WAlO4 (Immm, #71), at 15 GPa by r2SCAN (remark: doubtful: the cells may differ in a second way, such as a distortion that only some of them made, so their differences needn't come from the stated change) → density of states within about 0.4 eV of the Fermi level 0.470 states/eV per atom
Y3CoAl3Si2 (P-62m, #189) by SevenNet-0 (machine-learned potential) → bulk modulus 86 GPa
In6N5As (P31m) by HSE06 → calculated band gap 0.36 eV
Hf4C3 (R-3m, #166) by r2SCAN+rVV10 → density of states within about 0.2 eV of the Fermi level 0.370 states/eV per atom
Sr2MgAl3 (Cm, #8) by GAM → calculated band gap 0.00 eV
Ge3P4 (P-43m) by HSE06 → volume 20.2 Å³/atom
wurtzite ZnTe (P6_3mc, #186), uniaxial strain ∥ [11-20]: -2% by rMGGAC → hole mass (harmonic mean over directions) 0.379 m_e [observed: unstrained ZnTe (F-43m): hole mass 0.68 m_e]
Hf3Fe4Al (R-3m, #166) by r2SCAN → bulk modulus 186 GPa